Simulation summary

| Compound | Symmetry | Case | Functional | Remark | Ionization potential [eV] |
|---|---|---|---|---|---|
| (111) LiCaSb surface | P4/nmm, no. 129 | - | r2SCAN+rVV10 | - | 4.35 |
| (010) Ga2AlAsSe3 surface | Cm, no. 8 | - | DFT (r2SCAN) | - | 5.55 |
| (001) Ag2Hg2Te3O12 surface | P21/c, no. 14 | - | DFT (r2SCAN) | - | 6.63 |
| (0001) Sn(CO3)2 surface | R-3, no. 148 | - | r2SCAN+rVV10 | - | 8.09 |
| (101) BaSe2S surface | P-421m, no. 113 | - | DFT (r2SCAN) | - | 4.73 |
| (11-1) AlC4N2H4Br3 surface | C2/c, no. 15 | - | r2SCAN+D4 | - | 6.98 |
| (100) defect chalcopyrite ZnAl2Te4 surface | - | - | r2SCAN+rVV10 | - | 5.53 |
| Cu2HgSiSe4 | Pmn21 | (010) surface | DFT (r2SCAN) | - | 5.08 |
| AgZn3GaS5 | C2221 | (150) surface | DFT (r2SCAN) | - | 5.91 |
| (10-10) La3AgSiS7 surface | P63, no. 173 | - | DFT (r2SCAN) | - | 5.61 |
| (001) Sr2LaTa3O11 surface | Immm, no. 71 | - | DFT (r2SCAN) | - | 6.51 |
| (130) CeHf2N4 surface | Cmcm, no. 63 | - | r2SCAN+rVV10 | - | 3.59 |
| (100) Ba5Sb2O2 surface | Ima2, no. 46 | - | DFT (r2SCAN) | - | 1.97 |
| (121) HoRhO3 surface | Pnma, no. 62 | - | DFT (r2SCAN) | 4f levels left out | 5.15 |
| (10-1) BaCrTeO6 surface | C2, no. 5 | - | DFT (r2SCAN) | - | 5.05 |
| (0001) Ge2Te3 surface | P-31m, no. 162 | - | r2SCAN+D4 | - | 5.55 |
| (11-20) CuPt-ordered GaAs0.5P0.5 surface | R3m, no. 160 | - | DFT (r2SCAN) | - | 5.31 |
| (010) CsSnS3 surface | P-1, no. 2 | - | DFT (r2SCAN) | - | 4.87 |
| (11-23) Ba2Hf7O16 surface | R-3, no. 148 | - | DFT (r2SCAN) | - | 6.34 |
| KNaCl2 | R-3m | (10-14) surface | DFT (r2SCAN) | - | 6.66 |
| (100) EuSbO4 surface | P21/c, no. 14 | - | r2SCAN+rVV10 | - | 5.18 |
| (100) Ag2HgGeO4 surface | Fmm2, no. 42 | - | DFT (r2SCAN) | - | 6.22 |
| Li4OI2 | I4/mmm | (001) surface | r2SCAN+rVV10 | - | 6.26 |
| (311) PoO2 surface | Fm-3m, no. 225 | - | DFT (r2SCAN) | - | 5.56 |